Computed values

[r2SCAN] BaLa2CrN4 (Cmcm, #63) (remark: has imaginary modes): most imaginary phonon frequency = -41 cm-1
[r2SCAN with spin–orbit coupling] α-FeP4 (P21/c), holes (remark: The undoped crystal's own electrons and holes change the coefficient by 10 μV/K or more up to 10¹⁸ per cm³ at 900 K, and the second set's often at heavier doping and lower temperature too. Those values hang on the gap, and on giving electrons and holes the same relaxation time. r2SCAN usually makes a gap too narrow): Seebeck coefficient at 600 K (doping 1e+18 per cm³) = 704 μV/K, Seebeck coefficient at 600 K (doping 1e+19 per cm³) = 506 μV/K, Seebeck coefficient at 600 K (doping 1e+20 per cm³) = 311 μV/K, Seebeck coefficient at 600 K (doping 1e+21 per cm³) = 137 μV/K
[HSE06 with spin–orbit coupling] Sr2PtHfO6 (C2/m, #12), conduction-band electrons: Seebeck coefficient at 900 K (doping 1e+18 per cm³) = -729 μV/K, Seebeck coefficient at 900 K (doping 1e+19 per cm³) = -531 μV/K, Seebeck coefficient at 900 K (doping 1e+20 per cm³) = -334 μV/K, Seebeck coefficient at 900 K (doping 1e+21 per cm³) = -151 μV/K
[HSE06 with spin–orbit coupling] Ag2HgSnTe2Se2 (C2, #5), conduction-band electrons: Seebeck coefficient at 300 K (doping 1e+18 per cm³) = -166 μV/K, Seebeck coefficient at 300 K (doping 1e+19 per cm³) = -52 μV/K
[r2SCAN] Nb2Ru3Sn2 (R3m, #160): highest polar longitudinal frequency = 283 cm-1
[r2SCAN] EuGaSn (P63/mmc): rms displacement along one axis at 0 K (Eu) = 0.039 Å, rms displacement along one axis at 0 K (Ga) = 0.047 Å, rms displacement along one axis at 0 K (Sn) = 0.040 Å
[r2SCAN with spin–orbit coupling] NH4GaF4 (I4/mcm), electrons: Seebeck coefficient at 300 K (doping 1e+18 per cm³) = -410 μV/K, Seebeck coefficient at 300 K (doping 1e+19 per cm³) = -218 μV/K, Seebeck coefficient at 300 K (doping 1e+20 per cm³) = -71 μV/K
[r2SCAN] ThCr2Si2-type LaNi2As2: volume = 17.3 Å³/atom
[r2SCAN+rVV10 and r2SCAN] ZnAl2Te4 (P-42m): electron Frohlich coupling = 0.474, electron polaron binding = 14 meV, electron polaron mass = 0.44 m_e, hole Frohlich coupling = 0.612, hole polaron binding = 18 meV, hole polaron mass = 0.61 m_e
[r2SCAN] Sr2B2O5 (strontium pyroborate) (P21/c, #14): isochoric specific heat at 298 K = 0.538 J/(g K)
[r2SCAN] BaZnBe2(BO3)2F2 (P-3) (remark: without LO-TO splitting): highest zone-center phonon = 1254 cm-1
[r2SCAN] BaPdO2 (Cmcm, #63): mean phonon frequency (Ba) = 105 cm-1, mean phonon frequency (Pd) = 190 cm-1, mean phonon frequency (O) = 391 cm-1